At the HSE06+D3(BJ) level, a sheet of KOsOCl4 (C2/m) (2 layers) shows a vacuum work function of 7.2 eV.

According to HSE06 hybrid DFT, gold replacing zinc in Ca₂MgZnBi₄ (C2) (site fraction 1/4) has a substitution energy of -0.4 eV.

At the r2SCAN meta-GGA level, the ScZr₅N₆ (010) surface (C2/m) (14.5 Å thin film) shows a vacuum work function of 2.6 eV.

According to DFT-LDA, the YZr₂N₃ (001) surface (I4/mmm) (13.9 Å thin film) has a density of states within about 0.2 eV of the Fermi energy of 0.268 states/eV per atom.

At the GGA-PBEsol level, Sn substituting for In in U2Ir2In (P4/mbm) (1 in 6) shows a substitution energy of -0.4 eV.

At the r2SCAN+D3(BJ)-ATM level, beryllium replacing aluminum in delafossite CuAlO₂ (R3̄m) (site fraction 1/7) shows a substitution energy of 3.0 eV.

At the GGA-PBEsol level, the CaAuBiSe₃ (010) surface (P2₁/m) (6.0 Å thin film) shows an ionization energy of 5.0 eV.

According to HSE06 hybrid DFT, neutral interstitial lanthanum in LaY₂Lu₃O₉ (Cm) (calculated in a cell of 30 atoms) has a theoretical largest spacing between adjacent energy levels near the Fermi level of 3.271 eV and a theoretical energy gap between occupied and unoccupied states of 0.000 eV.